Computed values

1. F-covered α-cristobalite SiO2(101) (4.9 F atoms/nm²), recoil ejection of Si from the surface, Si atom 2.44 Å below the topmost atom, with 4 Si-O bonds to the surface, recoil along the outward surface normal, 1.63 nm² cell, 0 K: r2SCAN molecular dynamics (remark: not checked against measurements) estimated final outward KE of ejected Si following a recoil of 32.23 eV 1.88 eV
2. In-N hydrolysis step in acidic wet etching of InN (modeled by the In(NH2)2(NH3)-NHIn(NH2)2(NH3) cluster) with aqueous H3O⁺, 3 extra explicit H2O, [etchant] = 1 M, hydrolysis pathway: ωB97M-V/SMD//B3LYP-D4 (remark: this method missed its lab check; the change with temperature is unreliable; the metal has fewer neighbors than in many solids, so may react far more easily than its film; the metal may hold too few waters; ωB97M-V's barriers on metals are below measured ones; forms with a further bridge, which can be much lower, were left out) free energy of activation ΔG_act (80 °C, max. rise from reactants or any prior minimum) 79.1 kJ/mol, lg(k/s⁻¹) per bond from Eyring theory at 80 °C and c(etchant) = 1 mol/L 1.2, free energy of activation ΔG_act (160 °C, max. rise from reactants or any prior minimum) 80.9 kJ/mol, lg(k/s⁻¹) per bond from Eyring theory at 160 °C and c(etchant) = 1 mol/L 3.2
3. amorphous In-Ga oxide (In:Ga = 1:5), In atom (bonded to 6 O; 2.56 Å from the defect) at interstitial H (charge +1; as a hydroxyl; nearest metals Ga at 2.2 Å, Ga at 2.5 Å, In at 2.6 Å, Ga at 2.8 Å and Ga at 3.0 Å): LAK on r2SCAN geometries (remark: such values missed their lab check, which had only other elements; a learned potential made the glass) ¹¹⁵In quadrupolar coupling constant C_Q 65 MHz
4. gas-phase dissociative ionization e⁻ + SnH2(NMe2) → SnH2 + NMe2⁺ (rearranged) + 2 e⁻: CCSD(T)//ωB97X-D3(BJ) (remark: not checked against measurements) thermochemical threshold Eth(0 K) 7.35 eV
5. monoclinic HfO2, C–Ca defect pair (C_O–Ca_Hf), charge 0, spin 1, on the O site with 3 Hf at a mean 2.08 Å, about C1 symmetry, nucleus: O with 1 C at 1.33 Å, 2 Hf at 2.11 to 2.80 Å and 1 Ca at 2.25 Å, 1.33 Å from the atom with the most spin: PBEsol on HSE06 geometries a_iso(¹⁷O) -3.71 MHz, A_dip(¹⁷O) (A∥ = A_iso + 2A_dip) 11.3 MHz, quadrupolar coupling constant χ of oxygen-17 -5.59 MHz, N↑ − N↓ in the atom's Voronoi cell 0.280 electrons
6. C5H6 on the Al-terminated Ni2Al3(10-11) surface: detailed balance with unit sticking on RPBE//rev-vdW-DF2 (remark: the same calculation in rev-vdW-DF2 missed its lab check on binding energies) log₁₀ of the desorption rate coefficient in s⁻¹ at 200 °C 7.6, log₁₀ of the desorption rate coefficient in s⁻¹ at 300 °C 9.4, log₁₀ of the desorption rate coefficient in s⁻¹ at 400 °C 10.6
7. NiSi2, {100}-microfaceted close-packed step (A step) on the (111) surface, structure fluorite, unreconstructed, step height 1 layer: DFT-PBEsol (remark: the same calculation in r2SCAN+rVV10 missed its lab check) line energy of an isolated step (extrapolated from terraces 5.5 to 15.4 Å wide) 206.1 meV/Å
8. amorphous InGaZnO_x (In/Ga/Zn molar ratio 1/3/6), In atom (neighbours O at 2.05, 2.05, 2.10 and 2.17 Å; nearest metal Ga at 3.22 Å; 2.55 Å from the defect) at an O vacancy (charge +2; the missing O was bonded to 3 In and 1 Zn; nearest metals Zn at 2.4 Å, In at 2.4 Å, In at 2.5 Å, In at 2.7 Å and In at 2.9 Å): DFT-r2SCAN (remark: not checked against measurements; a learned potential made the glass; includes a lasting rearrangement of the glass; without the cell's charged background, about 0.2 eV higher per unit of positive charge; with the core hole its sign may differ) In 1s XPS binding energy shift (initial-state approximation) referenced to the mean of all In sites in the defect-free film 0.75 eV, defect-induced initial-state shift in the In 1s binding energy of the same atom 0.46 eV
9. the reaction Si3H8* → SiH3SiH2* + SiH3* on Ni/Si-terminated NiSi(111) precovered with 6.9 Cl per nm², 1.16 nm² cell: RPBE//rev-vdW-DF2 (remark: an adsorbed state may be short-lived; the reactant is unbound in this method, so this means little) transition-state energy relative to the adsorbed reactant 2.59 eV
10. zinc blende ZnS (space group F-43m), Co at the Zn position (Co_Zn), total magnetization (μB): 3 for q = 0, 2 for q = -1: DD-r2SCAN acceptor level (0/−1) above Ev 3.29 eV, acceptor level (0/−1) below Ec 0.65 eV
11. ScF3(100) at its fivefold site, reaction Sc(SCH3)2* + F* + CH3SH(g) → Sc(SCH3)3* + HF(g) at a top Sc atom (originally bonded to 5 F), 1.62 nm² cell: rev-vdW-DF2//r2SCAN+rVV10 (remark: not checked against measurements; a state may be metastable; includes a rearrangement of the surface) reaction energy ΔE for taking up the ligand 1.03 eV
12. (CH3)2NNH2(ads) → CH3N(CH2)NH2(ads) + H(ads) on MeCp-covered Rh(111) (1.9 MeCp/nm²), in-plane cell area 1.57 nm²: harmonic transition-state theory on rev-vdW-DF2 (remark: this method missed its lab check on clean surfaces' barriers; any barrier to entering the layer is left out; may be too fast, as any rise to the separated fragments isn't counted) decadic logarithm of the reactive sticking coefficient at 300 °C in the absence of blocking by the layer -0.1
13. cubic diamond (C), Be–Ge defect pair (Be_C–Ge_C), most favourable atomic arrangement for each defect charge: DFT-HSE06 acceptor level (0/−1) above Ev 3.70 eV, rate of change with pressure of ET − EV for the (0/-1) level 13 meV/GPa, shift per unit pressure of the (0/-1) trap depth measured from the conduction band edge, EC − ET -8 meV/GPa
14. Ca-Ti co-doped wurtzite GaN with 8.33% Ca and 8.33% Ti on the cation sites, (0001) monodomain film, in-plane biaxial strain 0%, a single quasi-random Ga40Ca4Ti4N48 configuration: r2SCAN+rVV10 (remark: not checked against measurements) second-order elastic constant C11 305 GPa, second-order elastic constant C12 135 GPa, second-order elastic constant C13 108 GPa, second-order elastic constant C33 307 GPa, second-order elastic constant C44 80 GPa
15. Na-B co-doped wurtzite ZnO with 16.7% Na and 16.7% B on the cation sites, 0 GPa, Zn32Na8B8O48 quasirandom supercell, single configuration: r2SCAN+rVV10 mean Born effective charge of O, ⊥ c -1.89 e, average Born effective charge of O, ∥ c -1.99 e
16. adsorbed cobalt cluster of 2 atoms on clean α-MoO3(010), most stable structure located, not reacted with the substrate: r2SCAN+rVV10 (remark: this method missed its lab check; may include a change of the surface itself; an atom lies within the surface) mean adsorption energy per atom relative to free atoms (positive = exothermic) 3.98 eV
17. CO adsorbed on Al-terminated NiAl(100): RPBE//rev-vdW-DF2 (remark: the same calculation in rev-vdW-DF2 missed its lab check) Ead (negative = bound) -1.10 eV, energy of formation from CH4(g), H2O(g) and H2(g) 1.62 eV
18. ZrB2 (space group P6/mmm), Au dissolved, Δμi ≤ 0 and vacancy E_f ≥ 0 as the only bounds on the rich limits, no limits from other compounds: DFT-r2SCAN (remark: this method missed its lab check; may not be converged with the cell's size; this route is in doubt) equilibrium activation energy Q for diffusion via Zr vacancies in the Zr-rich limit, measured from its lowest-energy site 12.91 eV, B-rich equilibrium activation enthalpy of diffusion via V_Zr, with its most stable site as the zero of energy 6.14 eV
19. single sodium atom on the (0001) face of ruthenium: r2SCAN+rVV10 (remark: the program warned about an electronic state) minimum adatom–Ru distance at the TS of the lowest-barrier hop 2.98 Å, saddle-point height over the outermost atom of the clean surface, lowest-energy hopping path 2.64 Å, Bader partial charge at the lowest-barrier hop's transition state 0.83 e, unsigned Hirshfeld spin moment of the adatom in the transition state for the easiest hop 0.00 μ_B
20. SiI2OC(CH3)(CHC(CH3)(O))(ads) → SiIOC(CH3)(CHC(CH3)(O))(ads) + I(ads) on CoSi2(110) (Co/Si-terminated): harmonic transition-state theory on rev-vdW-DF2 (remark: this method missed its lab check on barriers) lg(k_fwd/s⁻¹) at 200 °C 11.8, lg(k_fwd/s⁻¹) at 300 °C 11.9, lg(k_fwd/s⁻¹) at 400 °C 12.0, log10 of the reverse reaction rate per site in s⁻¹ at unit coverages and 300 °C 9.5
21. zinc blende GaSb, vacancy–vacancy defect pair (v_Ga–v_Sb), q = -2: DFT-r2SCAN Ga Bader charge averaged over 2 atoms located 2.9 Å from the center of the defect 0.23 e, Sb Bader charge averaged over 3 atoms located 3.0 Å from the center of the defect -0.21 e, Bader atomic charge at a single Ga site (distance to defect centre: 3.8 Å) 0.31 e, Sb Bader charge averaged over 2 atoms located 4.2 Å from the center of the defect -0.31 e, Ga Bader charge averaged over 4 atoms located 4.4 Å from the center of the defect 0.28 e, Ga Bader charge averaged over 2 atoms located 4.5 Å from the center of the defect 0.28 e
22. amorphous In-Ga-Zn oxide (In:Ga:Zn = 1:2:1), O atom (bonded to 1 In, 2 Ga and 1 Zn; 3.14 Å from the defect) at interstitial H (charge -1; as a hydroxyl; nearest metals Zn at 2.2 Å, Ga at 2.2 Å, In at 2.7 Å, Zn at 2.8 Å and Ga at 3.1 Å): HSE06 on r2SCAN geometries (remark: such values missed their lab check; a learned potential made the glass; metals trap two of the electrons, and in HSE06 such forms are almost never as stable as charge +1) ¹⁷O quadrupolar coupling constant C_Q 2.41 MHz
23. amorphous oxide of In and Zn in the atomic ratio 5:1, In atom (neighbours O at 2.07, 2.17, 2.19 and 2.20 Å; H at 1.87 Å; nearest metal In at 3.04 Å; 1.87 Å from the defect) at interstitial H (charge -1; as H on metal; nearest metals In at 1.9 Å, In at 2.0 Å, Zn at 2.7 Å, In at 3.2 Å and In at 3.4 Å): DFT-r2SCAN (remark: not checked against measurements; a learned potential made the glass; usually not the lowest form at this charge; without the cell's charged background, about 0.2 eV higher per unit of positive charge; with the core hole its sign may differ) In 1s XPS binding energy shift (initial-state approximation) referenced to the mean of all In sites in the defect-free film 0.41 eV, defect-induced initial-state shift in the In 1s binding energy of the same atom -0.30 eV
24. H-terminated Si(110) (one H per surface Si atom), etch step (*Si)(*SiH)2Si• + COF2(g) → (*Si)(*SiH)2SiF + COF(g) (the dangling bond taking F from COF2), simulation cell of 1.25 nm²: HSE06-D3(BJ)//r2SCAN+rVV10 (remark: not checked against measurements) reactant adsorption energy (negative if bound) -0.19 eV, overall reaction energy (isolated reactants to isolated products) -0.34 eV, reaction energy ΔEr (free reactants to adsorbed products, desorption excluded) -0.49 eV, desorption energy E_des of the volatile product 0.15 eV